Calculated properties

We ran HSE06 on monoclinic Mn$_{2}$Pd$_{3}$Au$_{6}$ in C2/m and found that its calculated band-gap energy is 0.00 eV. We ran HSE12s on orthorhombic ordered InGa$_{3}$As$_{0.5}$P$_{0.5}$Bi$_{3}$ in Imm2 and found that its calculated band-gap energy is 0.00 eV. When trigonal CoAg$_{2}$Cu$_{3}$(10$\bar{1}$0) surface in P$\bar{3}$m1 (t$_{film}$ = 9.2 Å) is calculated with r2SCAN, the calculated band-gap energy is 0.00 eV. When the (100) surface of Pb4SSe3 in P21/m (8.6 Å film) is calculated with HSE06, the calculated band-gap energy is 1.70 eV. When H8N2ClF in F-43m is calculated with DD-r²SCANH, the calculated band-gap energy is 9.36 eV. When an isolated sheet of triclinic AuCoF$_{6}$ in P$\bar{1}$ (2-layer-thick film) is calculated with HSE06, the calculated band-gap energy is 3.37 eV. When a sheet of La2PbI2 in P-3m1 (1 layer) is calculated with HSE06+D3(BJ), the calculated band-gap energy is 0.60 eV. When orthorhombic Sc$_{2}$Se$_{2}$Te(100) surface in Immm (t$_{film}$ = 5.9 Å) is calculated with HSEsol, the calculated band-gap energy is 0.84 eV.